First-principles data

At the MACE-MPA-0 (machine-learned potential) level, Al1 Ga1 In1 N3 (space group Cc) shows a G_VRH of 86.24 GPa, a modulus of elasticity (Hill average) of 219.8 GPa, a maximum zone-centre phonon frequency ω_max of the modelled cell of 682.5 cm-1, an energy measured from that of the Cm ordering with an unlike-pair fraction of 71% of 0.387 meV/atom, an isotropic Poisson ratio (VRH) of 0.274 and a calculated Vickers hardness (empirical relation) of 13.02 GPa.
At the SevenNet-l3i5 (machine-learned potential) level, ScAlN2O8 (space group C2) shows a G_VRH of 19.61 GPa and a modulus of elasticity (Hill average) of 47.27 GPa.
According to PBE, ordered YPtAs0.5Sb0.5 (space group R3m) (remark: doubtful) has a G_VRH of 36.31 GPa, a modulus of elasticity (Hill average) of 97.14 GPa, an elastic stiffness coefficient c11 of 149.4 GPa, an elastic stiffness coefficient c12 of 78.40 GPa, an elastic stiffness coefficient c13 of 70.45 GPa and an elastic stiffness coefficient c33 of 159.6 GPa.
According to PET-MAD-S 1.6+D3(BJ) (machine-learned potential), C1 Ca4 I4 (space group I4/mmm) has a G_VRH of 22.84 GPa, a modulus of elasticity (Hill average) of 57.42 GPa, an elastic stiffness coefficient c11 of 60.46 GPa, an elastic stiffness coefficient c12 of 26.17 GPa, an elastic stiffness coefficient c13 of 29.70 GPa and an elastic stiffness coefficient c33 of 62.81 GPa.
At the PET-OMAD-S (machine-learned potential) level, NaAgCl2 (space group P-3m1) shows a G_VRH of 11.88 GPa, a modulus of elasticity (Hill average) of 32.00 GPa, a maximum zone-centre phonon frequency ω_max of the modelled cell of 237.1 cm-1, an energy difference ΔE with respect to the P3m1 ordered configuration of -2.525 meV/atom, an isotropic Poisson ratio (VRH) of 0.347 and a longitudinal wave speed c_L in a polycrystal of 3.569 km/s.
According to PET-MAD-S 1.6 (machine-learned potential), TaNb3P4 (space group Pmm2) has a G_VRH of 73.34 GPa and a modulus of elasticity (Hill average) of 191.8 GPa.
According to MACE-MPA-0 (machine-learned potential), In1 Li1 O2 (space group R-3m) has a G_VRH of 42.73 GPa, a modulus of elasticity (Hill average) of 111.3 GPa, an elastic stiffness coefficient c11 of 219.5 GPa, an elastic stiffness coefficient c12 of 78.08 GPa, an elastic stiffness coefficient c13 of 34.86 GPa and an elastic stiffness coefficient c33 of 142.9 GPa.
According to MACE-MPA-0 (machine-learned potential), ordered Ge0.1Si0.9 (space group I-4) has a G_VRH of 47.97 GPa, a modulus of elasticity (Hill average) of 121.0 GPa, an elastic stiffness coefficient c11 of 137.8 GPa, an elastic stiffness coefficient c12 of 51.72 GPa, an elastic stiffness coefficient c13 of 63.74 GPa and an elastic stiffness coefficient c33 of 125.1 GPa.
According to PET-OMat-S+D3(BJ) (machine-learned potential), ordered In0.25Ga0.75Se0.75S0.25 (space group P3m1) has a G_VRH of 19.42 GPa, a modulus of elasticity (Hill average) of 48.36 GPa, an elastic stiffness coefficient c11 of 85.61 GPa, an elastic stiffness coefficient c12 of 24.51 GPa, an elastic stiffness coefficient c13 of 10.78 GPa and an elastic stiffness coefficient c33 of 42.51 GPa.
According to GFN1-xTB (tight binding), Al3 As1 P2 (space group I-4m2) has a G_VRH of 34.81 GPa, a modulus of elasticity (Hill average) of 89.41 GPa, an elastic stiffness coefficient c11 of 123.9 GPa, an elastic stiffness coefficient c12 of 29.94 GPa, an elastic stiffness coefficient c13 of 53.89 GPa and an elastic stiffness coefficient c33 of 98.95 GPa.
According to PBE, ordered Sn0.5Ge0.5 (space group F-43m) has a G_VRH of 28.83 GPa, a modulus of elasticity (Hill average) of 71.02 GPa, an elastic stiffness coefficient c11 of 72.24 GPa and an elastic stiffness coefficient c44 of 35.55 GPa.
According to PET-OMat-S (machine-learned potential), Cr1 O9 W2 (space group Cmmm) has a G_VRH of 86.00 GPa, a modulus of elasticity (Hill average) of 208.8 GPa, an isotropic Poisson ratio (VRH) of 0.214, a longitudinal wave speed c_L in a polycrystal of 6.762 km/s, a S-wave velocity of the polycrystalline material of 4.080 km/s and a θ_D from elastic constants of 543.4 K.
At the SevenNet-l3i5 (machine-learned potential) level, α-Fe shows a G_VRH of 56.68 GPa, a modulus of elasticity (Hill average) of 143.7 GPa, an elastic stiffness coefficient c11 of 134.7 GPa, an elastic stiffness coefficient c12 of 87.32 GPa, an elastic stiffness coefficient c44 of 100.3 GPa and an isotropic Poisson ratio (VRH) of 0.268. In the lab, it shows a shear modulus of 81.6 GPa (293 K, soft), a Young's modulus of 200 GPa (bcc, 298 K), a C11 of 242 GPa (α, single crystal, 293 K, ultrasonic), a C12 of 136 GPa (bcc, single crystal, 300 K, adiabatic), a C44 of 117 GPa (bcc) and a Poisson's ratio of 0.28 (welded).
According to PET-MAD-S 1.6 (machine-learned potential), Hf2 Zn1 (space group I4/mmm) has a G_VRH of 44.18 GPa, a modulus of elasticity (Hill average) of 116.3 GPa, an elastic stiffness coefficient c11 of 156.8 GPa, an elastic stiffness coefficient c12 of 51.77 GPa, an elastic stiffness coefficient c13 of 101.6 GPa and an elastic stiffness coefficient c33 of 136.1 GPa.
At the PBE level, Ta1 Te4 (space group P4/mcc) shows a G_VRH of 20.33 GPa, a modulus of elasticity (Hill average) of 50.67 GPa, an elastic stiffness coefficient c11 of 72.28 GPa, an elastic stiffness coefficient c12 of 16.60 GPa, an elastic stiffness coefficient c13 of 8.18 GPa and an elastic stiffness coefficient c33 of 89.16 GPa.
According to PET-OMAD-S+D3(BJ) (machine-learned potential), ordered In0.5Ga0.5S (space group P-3m1) has a G_VRH of 20.35 GPa, a modulus of elasticity (Hill average) of 52.03 GPa, an elastic stiffness coefficient c11 of 92.22 GPa, an elastic stiffness coefficient c12 of 32.61 GPa, an elastic stiffness coefficient c13 of 16.81 GPa and an elastic stiffness coefficient c33 of 53.23 GPa.